Cu in Fm-3m, Zr_Cu-O_i pair, 108-site supercell, 4.14 Å apart, sharing 1 host neighbour, O beside 6 Cu
functional: RPBE on rescaled r2SCAN geometries
remark: not checked against measurements
binding energy (positive if they attract): 0.062 eV

single Co atom on S-deficient freestanding monolayer 1H-WS2, one S atom removed from the top surface
functional: rev-vdW-DF2 on r2SCAN+rVV10 geometries
remark: the same calculation in r2SCAN+rVV10 missed its lab check
binding energy (at its deepest site, against the free atom, positive if bound): 3.88 eV
energy relative to the free atom (at the transition state for passing through): -0.08 eV
energy relative to an adatom on the pristine sheet (at its deepest site): -1.37 eV
energy relative to an adatom on the pristine sheet (at the transition state for passing through): 2.43 eV

Mo adatom on a free-standing 1H-MoS2 monolayer with a V_S2 column vacancy (top and bottom S of the same column missing)
functional: r2SCAN+rVV10
remark: this method missed its lab check
binding energy (at its deepest site, against the free atom, positive if bound): 3.54 eV
energy relative to the free atom (at the transition state for passing through): -0.85 eV
energy relative to bulk Mo (at its deepest site): 2.45 eV
energy relative to bulk Mo (at the transition state for passing through): 5.14 eV
energy relative to an adatom on the pristine sheet (at its deepest site): -2.36 eV
energy relative to an adatom on the pristine sheet (at the transition state for passing through): 0.33 eV

one Cr atom on a free-standing octahedral (1T) ZrS2 monolayer missing one S atom from its upper face
functional: RPBE on r2SCAN+rVV10 geometries
remark: the same calculation in r2SCAN+rVV10 missed its lab check
binding energy (at its deepest site, against the free atom, positive if bound): 2.49 eV
energy relative to the free atom (at the transition state for passing through): 0.02 eV
energy relative to an adatom on the pristine sheet (at its deepest site): -0.02 eV
energy relative to an adatom on the pristine sheet (at the transition state for passing through): 2.50 eV